## tetragonal Nb4O5 [P4_2/nmc], C atom occupying an O lattice site (site 2 of 2), site fraction 1/20
HSE06 results
DOS within ~0.4 eV of E_F: 0.223 states/eV per atom

## hexagonal MgZnIn(11-20) surface [P-6m2], 13.9 Å thick
LDA results
DOS within ~0.2 eV of E_F: 0.399 states/eV per atom